{"compound": "Cu₅GaO₃S", "space_group": "P2₁/c", "method": "r2SCAN+rVV10", "mean atomic volume [Å^3/atom]": 13}
{"compound": "B₃NO₆", "space_group": "C2", "method": "DFT-HSE06", "computed electronic band gap [eV]": 3.0}
{"compound": "Al5N4", "space_group": "Cm", "method": "DFT-r2SCAN", "ρ_calc [g/cm^3]": 3.15, "decomposition energy ΔEd (compound minus competing phases) [meV atom⁻¹]": 43, "atomisation energy per atom [eV atom⁻¹]": 5.53, "density of states at the Fermi level [per eV per atom]": 0.05}
{"compound": "AuSbO", "space_group": "P2₁/m", "method": "r2SCAN+rVV10", "mean atomic volume [Å^3/atom]": 19}
{"compound": "NbV₄Ga₃", "space_group": "Cmmm", "method": "DFT-r2SCAN", "ΔEf [eV atom⁻¹]": -0.2}
{"compound": "Ti₄Mn₄Al", "space_group": "R-3", "method": "DFT-r2SCAN", "remark": "the magnetic order is undecided", "maximum magnetic moment on an individual atom [μ_B]": 2.86, "magnetization [T]": 0.51, "spin polarization ratio at the Fermi energy (absolute value) [%]": 30, "E(lowest non-FM order) − E(FM) [meV per magnetic atom]": 57}
{"compound": "CaPb2SnTe4", "space_group": "P4/mmm", "method": "r2SCAN+rVV10", "computed minimum direct energy gap [eV]": 0.30}
{"compound": "Zn₄InP₅", "space_group": "P2₁/m", "method": "r2SCAN+rVV10", "ρ_calc [g/cm^3]": 4.49, "decomposition energy ΔEd (compound minus competing phases) [meV atom⁻¹]": 49, "atomisation energy per atom [eV atom⁻¹]": 2.95, "density of states at the Fermi level [per eV per atom]": 0.01}
{"compound": "Ti3N", "space_group": "Cmmm", "method": "DFT-r2SCAN", "DOS asymmetry about the Fermi level (excess of states just below over just above) [%]": 20, "smaller of the densities of states just below and just above the Fermi level [per eV per atom]": 0.48}
{"compound": "Ba₆Hf₄ReTcO₁₈", "space_group": "P2/m", "method": "DFT-r2SCAN", "G [GPa]": 108, "tensile modulus [GPa]": 269}
{"compound": "Nb₃InBi", "space_group": "I4/mmm", "method": "r2SCAN+rVV10", "net magnetic moment μ [μB/atom]": 0.0}
{"compound": "ScIn₃O₆", "space_group": "C2", "method": "DFT-r2SCAN", "ρ_calc [g/cm^3]": 6.29, "decomposition energy ΔEd (compound minus competing phases) [meV atom⁻¹]": 12, "atomisation energy per atom [eV atom⁻¹]": 5.17}
{"compound": "CsTlCrGeBr₆", "space_group": "I4/m", "method": "r2SCAN+rVV10", "ρ_calc [g/cm^3]": 5.07, "decomposition energy ΔEd (compound minus competing phases) [meV atom⁻¹]": 80, "atomisation energy per atom [eV atom⁻¹]": 3.06}
{"compound": "K₂RhO₃", "space_group": "Immm", "method": "DFT-r2SCAN", "bulk elastic modulus [GPa]": 52}
{"compound": "NaRuO₃", "space_group": "R-3c", "method": "DFT-HSE06", "computed electronic band gap [eV]": 1.4}
{"compound": "BaSe (barium selenide)", "space_group": "Cmcm", "method": "DFT-HSE06", "computed minimum direct energy gap [eV]": 2.58, "experiment": "BaSe (phase not stated): smallest direct gap 3.66 eV (2 K, at X)"}
{"compound": "Hf2GeO6", "space_group": "C2/c", "method": "DFT-r2SCAN", "ΔEf [eV atom⁻¹]": -3.1}
{"compound": "ZrWO₄", "space_group": "P2₁/c", "method": "DFT-r2SCAN", "ρ_calc [g/cm^3]": 8.14, "decomposition energy ΔEd (compound minus competing phases) [meV atom⁻¹]": 43, "atomisation energy per atom [eV atom⁻¹]": 7.05, "density of states at the Fermi level [per eV per atom]": 0.09}
{"compound": "Sn₂Ge₂Sb₅", "space_group": "P-3m1", "method": "r2SCAN+rVV10", "mean atomic volume [Å^3/atom]": 30}
{"compound": "ZnAl₂S₄ (zinc thioaluminate)", "space_group": "I-4", "method": "DFT-r2SCAN", "clamped-ion permittivity ε∞ computed with the r2SCAN functional": 4.74}
{"compound": "NaFe₅O₈", "space_group": "Cm", "method": "r2SCAN+U", "net magnetic moment μ [μB/atom]": 0.0}
{"compound": "ordered Ba₀.₅Sr₀.₅Br₂", "space_group": "P2₁/m", "method": "DFT-HSE06", "computed electronic band gap [eV]": 5.6}
{"compound": "FeSi2P3", "space_group": "Imm2", "method": "DFT-PBEsol", "ΔEf [eV atom⁻¹]": -0.2}
{"compound": "NaCl-type gadolinium monoxide", "method": "DFT-r2SCAN", "ΔEf [eV atom⁻¹]": -3.0}